Q: What does PBEsol give for antiperovskite Ca3SnO [Pm-3m] (+0.75% biaxial strain in the (001) plane)?
A: The lowest zone-center optical phonon frequency (negative if imaginary) is 113.3 cm⁻¹.

Q: What does PBE+D3(BJ) give for hafnium(IV) iodide [P2/c] (remark: without LO-TO splitting)?
A: The ω_max(Γ) is 187 cm⁻¹.

Q: What does r2SCAN+rVV10 give for VWS2Se2 [P-6m2] (under 2 GPa pressure)?
A: The calculated bandgap energy is 0.00 eV.

Q: What does PBEsol give for a freestanding sheet of MoSeTe (in-plane εxx = εyy = +3.6%)?
A: The ionization potential (IP) is 5.24 eV.

Task: estimate the MACE-MPA-0 (machine-learned potential) result for rock-salt PbTe [Fm-3m] (+2.4% uniaxial strain along [001], other dimensions held).
Answer: energy difference ΔE with respect to the unstrained lattice 5.348 meV per atom and uniaxial normal stress (compression negative) 1.939 GPa

Task: estimate the PBEsol result for HfWO5 [Pmc21].
Answer: volume per atom 19.2 Å^3/atom

Task: estimate the PBEsol result for MnFePtNi5 [Immm].
Answer: magnetic moment per atom 1.20 μB/atom

Q: What does revPBE give for a freestanding sheet of Hf2Ti2S4TeSe3 (remark: doubtful)?
A: The ionization potential (IP) is 5.32 eV.

Task: estimate the PBE result for CSiO4 [C2] (remark: doubtful).
Answer: hole effective mass (harmonic mean over directions) 3.073 m₀

Q: What does MACE-MPA-0+D3(BJ) (machine-learned potential) give for Sn2GeSiO8 [C2] (-1.5% isotropic strain within the (001) plane)?
A: The energy difference ΔE with respect to the unstrained lattice is 0.458 meV per atom and the half-trace of the in-plane stress tensor (compression negative) is -0.297 GPa.

Q: What does HSE06@PBE give for a freestanding sheet of molybdenum diselenide (in-plane uniaxial ε = +2.4%, ⊥ shortest lattice translation, other dimensions kept constant)?
A: The ionization potential (IP) is 5.46 eV.

Q: What does PBE+U give for Na3CuVO4 [Cmcm]?
A: The a is 5.812 Å, the lattice constant b is 8.381 Å and the cell parameter along the c axis is 10.53 Å.

Q: What does PBE give for AgNiAsCl [R3m]?
A: The calculated bandgap energy is 0.00 eV.

Task: estimate the MACE-MPA-0 (machine-learned potential) result for NbMo [I4_1/amd].
Answer: aggregate shear-wave velocity VS 2.827 km s⁻¹ and elastic Debye temperature θD 370.4 K
Experiment gives Nb0.5Mo0.5 (alloy, bcc, Im-3m) a Debye temperature of 380 K (calorimetric).

Q: What does PBEsol+U give for ZnV2P4O14 [P-1]?
A: The largest on-site spin moment is 1.889 μ_B.

Task: estimate the PBEsol+U result for lithium hexafluoromanganate(IV) [P-31c] (ε_[0001] = +3%, uniaxial).
Answer: magnetic moment per atom 0.33 μB/atom